At the hybrid DFT (HSE06) level, Ti3Pt2NiSi3 [P3m1, trigonal] (uniaxial strain ∥ [11-20]: +2%) shows a calculated lowest direct bandgap of 1.795 eV.
At the hybrid DFT (HSE06) level, CdHfF6 [R-3] (at 6 GPa) shows a volume of 13.6 Å3/atom.
According to DFT (PBEsol), Rh5RuAl6 [Cmmm] has a Debye temperature ΘD from the average sound velocity of 546.5 K.
According to hybrid DFT (HSE06), Mn4PAs3 [Pm, monoclinic] has a calculated band gap of 0.00 eV.
According to OFR2, Pt3Cu4 [R3m, rhombohedral] (under 1.5 GPa) has a density of states within about 0.2 eV of the Fermi energy of 0.498 states/eV per atom.
At the LAK level, La2GaAl2Pb [P-6m2, hexagonal] (remark: doubtful: it includes the strain energy of another functional's geometry) shows an E_form of -0.52 eV per atom.
In the lab, Mo3Al2C (P4132) shows a = 6.863 Å (β-Mn type, polycrystal). According to DFT (r2SCAN), Mo3Al2C [P4132] has an a-axis lattice constant of 6.857 Å, a crystal density of 7.290 g/cm^3, an average nearest-neighbor distance ⟨dNN⟩ of 2.285 Å and a smallest first-neighbour distance of aluminum of 2.552 Å.
According to DFT (PBEsol), WGaBr6 [F-43m, cubic] (in the WGaCl6 lattice) has a density of states within about 0.2 eV of the Fermi energy of 0.583 states/eV per atom.
According to SOGGA, Sc2RuRhCo4C2 [I4/mmm] has a net magnetic moment μ of 0.10 μ_B/atom.
According to MGGAC, CsCrTe2 [R3m, rhombohedral] has a calculated band gap of 1.12 eV.
At the DD-r2SCANH level, ScNaV2O7 [C2, monoclinic] (in the ScAgV2O7 lattice) shows a calculated lowest direct bandgap of 5.756 eV.
According to r2SCAN+D3(BJ), Ne [Im-3m, cubic] (+3% equibiaxial strain in (001)) (remark: doubtful: two programs disagree under rVV10) has a directional harmonic mean hole mass ⟨1/mh*⟩⁻¹ of 5.990 m_0.